Calculated properties

crystal & case & method & remark & log10 of the prefactor in s⁻¹ (including the zero-point term, 25 °C) & log10 of the rate constant in s⁻¹ (once the molecule is beside the bond, 400 °C) & log10 of the prefactor in s⁻¹ (including the zero-point term, 400 °C) & log10 of the rate constant in s⁻¹ (once the molecule is beside the bond, 900 °C) & log10 of the prefactor in s⁻¹ (including the zero-point term, 900 °C) \\
\hline
a-GeSe & reaction Ge-Ge + H2O → Ge-OH + H-Ge of one molecule with one Ge-Ge bond, selected typical bond: 2.56 Å, target Ge coordination: 1 Se and 2 Ge, leaving Ge coordination: 1 Se and 3 Ge, angles to the bond at the leaving atom: 98°, 128°, 132° & transition-state theory on r2SCAN+rVV10 & not checked against measurements; a learned potential made the glass; other bonds change too; includes the molecule's move from another atom, where it may react more easily; the attacked bond doesn't fully break; no tunnelling or back reaction & 14.9 & 1.0 & 13.8 & 6.1 & 13.5 \\